formula & space group & system & functional & result \\
\hline
HfTi$_2$V$_3$N$_6$ & C2/m & under uniaxial strain of -2% in the [001] direction & PBEsol & electronic DOS in a window of about ±0.4 eV centered on the Fermi energy 0.546 states/eV per atom; strain energy 7.122 meV atom⁻¹; σ (uniaxial, tension positive) -12.56 GPa \\
Ge$_3$Si$_5$C$_5$Sn$_3$ & R3m & - & PBE & electronic DOS in a window of about ±0.4 eV centered on the Fermi energy 0.118 states/eV per atom \\
SnSi$_2$CGe$_2$ & P3m1 & at 15 GPa & RPBE & electronic DOS in a window of about ±0.4 eV centered on the Fermi energy 0.156 states/eV per atom \\
CaPtGa & Pnma & - & PBEsol & electronic DOS in a window of about ±0.4 eV centered on the Fermi energy 0.530 states/eV per atom \\